Calculated properties

We ran r²SCAN on Sn2P2S6 (space group P21/c) and found that its formation energy is -0.4 eV per atom. We ran r²SCAN on CaY2Ga6 (space group P6/mmm) and found that its formation energy is -0.7 eV per atom.